Within PET-OMat-S (machine-learned potential), Co3Ni3Ge2Si2 (Cm) is found to have a formation enthalpy of -0.3 eV atom⁻¹.
Within r2SCAN meta-GGA, CaPtSi3 (Cmmm) is found to have a mean density of states in a window of roughly ±0.2 eV centred on E_F of 0.310 states/eV per atom.
Mg2ZrPbO6 (R3) ((0001) biaxial strain, ε = +2%) was studied in SCAN (remark: doubtful), where its directionally averaged hole effective mass (harmonic mean) equals 2.445 m₀.
MgZn2S3 (P-3m1) was studied in MACE-MPA-0 (machine-learned potential), where its cell volume per atom equals 17 Å^3/atom.
HgZnSeTe (Pmn21) (+1% uniaxial strain along [100]) was studied in Stillinger-Weber (force field), where its strain-induced change in total energy equals 0.387 meV/atom and its longitudinal stress in uniaxial tension (+) or compression (−) equals 0.447 GPa.
Within r2SCAN meta-GGA, PbGeAs2 (P-4m2) is found to have a formation enthalpy of 0.2 eV atom⁻¹.
AlGa4NP4 (R3m) ((0001) biaxial strain, ε = -3%) was studied in HISS, where its calculated E_g (direct) equals 1.211 eV.
Within evGW0@r2SCAN, Si2H8N2 (P21/c) (at 2 gigapascals) is found to have a calculated E_g (direct) of 5.212 eV.
Within vdW-DF-C09, MnPt2Ni5 (Cmmm) is found to have a calculated bandgap energy of 0.0 eV.
Within HSE06 hybrid DFT, ordered Sn0.5Ge0.5S0.25Se0.75 (Cmmm) is found to have a calculated bandgap energy of 0.0 eV.
Within PBEsol+DMFT, TaMn2Ga (P4/mmm) ((001) biaxial strain, ε = +1.2%) is found to have a maximum PM-phase persistent d-shell moment of 0.973 μB, a maximum equal-time d-shell moment of 2.104 μB and a ratio of the quasiparticle effective mass to the band mass of 2.236.
Mg2TaSe3 (P-3m1) was studied in WC, where its mean density of states in a window of roughly ±0.2 eV centred on E_F equals 0.385 states/eV per atom.
C6Cl2N4S2 (P21/c) (at 4 gigapascals) was studied in r2SCAN+D3(BJ), where its electron effective mass m* equals 1.31 m₀.
Ag2Li2TiS4 (Cm) was studied in MS-B86bl, where its electron effective mass m* equals 1.36 m₀.
Within BEEF-vdW, LuScSi (I4/mmm) is found to have a formation enthalpy of -0.6 eV atom⁻¹.
Within MACE-MPA-0 (machine-learned potential), Fe2CoNi4 (Imm2) is found to have a cell volume per atom of 11 Å^3/atom.
ordered Ba0.5Sr0.25Ca0.25S (Cmmm) was studied in r2SCAN meta-GGA, where its E − E(P2/m ordering) equals 41.20 meV/atom.
Sr3V2Se7 (I4/mmm) was studied in GAM, where its calculated bandgap energy equals 0.0 eV.
C5H10CdN4O4S2 (P212121) (at 6 gigapascals) was studied in rVV10, where its lowest optical-branch frequency at the BZ center (negative for an imaginary mode) equals 37.88 cm^-1.
Pb4GeSe2Te3 (I4mm) was studied in r2SCAN+rVV10, where its cell volume per atom equals 31 Å^3/atom.
Within DFT (PBEsol), Nb3VO8 (Pmmm) (uniaxial strain ∥ [100]: -0.8%) (remark: doubtful) is found to have a strain-induced change in total energy of 0.441 meV/atom and a longitudinal stress in uniaxial tension (+) or compression (−) of -1.690 GPa.
Within r2SCAN meta-GGA, Sc3RhCo2 (I4/mmm) (at 3 gigapascals) is found to have a cell parameter a of 4.451 Å, a c-axis lattice parameter of 18.89 Å, a density ρ of 6.312 g/cm³, an avg. NN distance r_NN of 2.719 Å, a minimum distance from Co to its nearest neighbors of 2.708 Å and a first-shell Co bond distance (max.) of 2.737 Å.
InGaAl5N7 (R3m) was studied in HSE06 hybrid DFT, where its elastic Debye temperature θ_D equals 736.6 K.
Within r2SCAN+D3(BJ), W2SeTe3 (Pm) (+1.5% biaxial strain in the (001) plane) is found to have a mean density of states in a window of roughly ±0.2 eV centred on E_F of 0.185 states/eV per atom, a strain-induced change in total energy of 6.410 meV/atom and a mean in-plane normal stress in the tension-positive convention of 2.623 GPa.